Q: What does GGA-PBEsol give for the SnTe3(110) surface (P4/mmm) (thickness t = 18.9 Å)?
A: The density of states N(E) averaged over approximately EF ± 0.2 eV is 0.440 states/eV per atom.

Task: estimate the r²SCAN result for a neutral Ti-on-Zn antisite in ZnRh9Ti2 (P4/mmm) (48 atoms per supercell).
Answer: density of states N(E) averaged over approximately EF ± 0.4 eV 0.832 states/eV per atom

Q: What does r²SCAN give for the ordered In0.5Ga0.5P0.25Sb0.75(11-20) surface (P3m1) (thickness t = 8.7 Å)?
A: The electron affinity is 3.82 eV.

Task: estimate the HSE result for the vanadium(III) oxyfluoride(100) surface (Pnma) (thickness t = 10.5 Å).
Answer: surface energy per unit area 0.75 J/m²

Q: What does PBE0 give for Cd4Zn3S5Te2 (R3m)?
A: The calculated largest gap near EF is 1.170 eV and the calculated HOMO-LUMO energy gap ΔEHL is 1.170 eV.

Task: estimate the PET-OMat-S (machine-learned potential) result for Pt3CoSe6 (R-3).
Answer: elastic tensor component C44 10.86 GPa, ω_max(Γ) of the simulation cell 223.4 cm⁻¹, Poisson's ratio (Voigt–Reuss–Hill average) 0.346, longitudinal wave speed cL in a polycrystal 3.068 km s⁻¹, S-wave velocity of the polycrystalline material 1.490 km s⁻¹ and ΘD (elastic) 181.2 K

Task: estimate the HSE result for Ga2AlZn3Au3Ti3 (P-1).
Answer: calculated Eg 0.00 eV

Task: estimate the LAK result for the perite BiPbO2Cl(110) surface (thickness t = 5.1 Å).
Answer: ionization potential (IP) 5.52 eV

Task: estimate the GGA-PBEsol result for H substituting for O in Ni2SiO4 (Fd-3m) (12.5% H).
Answer: net spin magnetisation per cell 7 Bohr magnetons and largest atomic spin magnetic moment 1.591 Bohr magnetons

Q: What does SCAN give for an As atom occupying a Si lattice site in Ge5Si (C2/m) (1 out of 6)?
A: The calculated largest gap near EF is 0.327 eV and the calculated HOMO-LUMO energy gap ΔEHL is 0.000 eV.

Task: estimate the r²SCAN result for a neutral O vacancy (next to 1 Hf and 2 Ti) in ordered Hf0.5Ti0.5O2 (Pnc2) (24-atom supercell, elemental reference states).
Answer: defect formation energy 6.41 eV

Task: estimate the r²SCAN result for a (110) surface slab of MnTlCs2Cl6 (thickness t ≈ 8 Å (ordered-cell indices)).
Answer: electron affinity 5.57 eV

Task: estimate the HSE12s result for HfSTe (P3m1).
Answer: calculated lowest direct bandgap 1.166 eV

Task: estimate the r²SCAN result for an O atom occupying a C lattice site (next to 4 Nb and 1 Ta) in ordered Ta0.5Nb0.5C (P-3m1) (x_O = 6.25%).
Answer: unit cell dimension a 3.696 Å, lattice constant c 8.857 Å, average nearest-neighbor distance at the 5-coordinate dopant site 2.215 Å and volumetric strain based on volume per atom -0.149 %

Q: What does mBEEF give for the Rb2PBr5(100) surface (I4mm) (thickness t = 19.3 Å) (remark: doubtful: it includes the strain energy of another functional's geometry)?
A: The surface energy per unit area is 0.12 J/m².

Task: estimate the r²SCAN result for a neutral Y vacancy in CaYPd6 (P4/mmm) (32-atom cell).
Answer: density of states N(E) averaged over approximately EF ± 0.4 eV 0.730 states/eV per atom

Q: What does HISS give for the (010) surface of K2AuCoO4 (Amm2) (8.8 Å film)?
A: The ionization potential (IP) is 5.38 eV.

Task: estimate the HSE result for the monoclinic TbHO2(010) surface (thickness t = 3.6 Å).
Answer: total magnetic moment per atom 1.50 μB/atom

Task: estimate the PET-OMat-S (machine-learned potential) result for a neutral Cu-on-Al antisite in Al3Cu2Ba (P6/mmm) (36-atom supercell, elemental reference states).
Answer: defect formation energy 0.50 eV

Task: estimate the DFT-LDA result for Co2RhMo (P3m1).
Answer: density of states N(E) averaged over approximately EF ± 0.2 eV 1.192 states/eV per atom, ⟨vF⟩ 2.967 10⁵ m/s, spin polarization near EF -18.52 % and largest atomic spin magnetic moment 1.606 Bohr magnetons

Q: What does GGA-PBEsol give for the GaRh2Mn(110) surface (Fm-3m) (thickness t = 8.4 Å)?
A: The WF is 4.71 eV.

Task: estimate the GAM result for HgMnK2Cl6 (P-1) (remark: not the ground state).
Answer: largest atomic spin magnetic moment 4.534 Bohr magnetons

Task: estimate the GFN1-xTB (tight binding) result for 2H-MoS2 (P63/mmc) (remark: doubtful: it relaxed to a cell whose proportions differ from the given one's by over 8%).
Answer: calculated largest gap near EF 1.072 eV and calculated HOMO-LUMO energy gap ΔEHL 1.072 eV

Task: estimate the rVV10 result for HgCa2I4 (R-3m).
Answer: ΔHf -1.67 eV atom⁻¹